ZrS2 in P21/m, (100) surface, 4.8 Å film / MACE-MPA-0 (machine-learned potential) / γ_surf: 0.08 J/m^2
IrNiO4, thin (010)-oriented layer, ~12 Å thick ({110} of the parent tetragonal lattice), outermost O replaced by C / PBEsol / workfunction: 5.48 eV
Mg3YSc3 in P63/m / PBEsol / bulk modulus K: 46 GPa
NiCu4Al5 in P4/mmm, (101) surface, 8.7 Å film / r2SCAN / theoretical electronic band gap: 0.00 eV